crystal & space group & system & theory & remark & result \\
\hline
O3-NaFeO$_2$ & - & - & DFT (PBE) & not the ground state & calculated electronic band gap 0.00 eV \\
InGa$_3$Al$_2$As$_6$ & Pm & - & DFT (PBEsol) & - & m$_e$* 0.04 mₑ \\
ordered MoSe$_{0.5}$Te$_{1.5}$ & P3m1 & Sb-on-Se substitution (Sb$_{\mathrm{Se}}$), 1 in 4 & PET-OMat-S (machine-learned potential) & doubtful: it includes the strain energy of another functional's geometry & ΔE$_{sub}$ 1.46 eV \\
Al$_{13}$Os$_4$ & P$\bar{1}$ & Fe-on-Al substitution (Fe$_{\mathrm{Al}}$) (site 7 of 7), 1 in 26 & r2SCAN+rVV10 & - & density of states within about 0.4 eV of the Fermi energy 0.276 states/eV per atom; spin polarization P close to the Fermi level -3.66 %; total spin moment per cell 4.017 μB; highest spin magnetic moment among all atomic sites 2.858 μB \\
GeSn$_2$SiO$_8$ & P3 & - & MACE-MPA-0+D3(BJ) (machine-learned potential) & - & highest phonon frequency at q = 0 for the cell used in the calculation 1037 cm^-1 \\
W$_2$MoS$_5$Se & Cm & nanosheet, 2 layers & r2SCAN meta-GGA & doubtful & IP 5.64 eV \\
LaSi$_2$NbO$_8$ & I$\bar{4}$m2 & Ga-on-Si substitution (Ga$_{\mathrm{Si}}$) (site 2 of 2), 1 in 8 & r2SCAN meta-GGA & - & highest spin magnetic moment among all atomic sites 0.047 μB \\
HfWTe$_8$ & P422 & - & DFT (PBE) & - & cell volume per atom 30.4 Å3/atom \\
ZrVC$_2$ & P4/mmm & neutral C monovacancy (v$_{\mathrm{C}}$) (next to 2 V and 4 Zr), under +1.5% of biaxial strain in the (001) plane, 32-atom cell & DFT (PBEsol) & - & density of states within about 0.4 eV of the Fermi energy 0.436 states/eV per atom \\
TaNbS2Se2 & P3m1 & Br substituting for Se (site 1 of 4), 25% Br & PBE+D3(BJ) & doubtful & density of states within about 0.4 eV of the Fermi energy 0.554 states/eV per atom \\
Pd3Au2CuSn6 & P-3m1 & - & WC & - & density of states within about 0.4 eV of the Fermi energy 0.405 states/eV per atom \\
Co$_2$Ni$_2$As$_3$P & Pmm2 & - & LAK & - & density of states within about 0.4 eV of the Fermi energy 0.534 states/eV per atom \\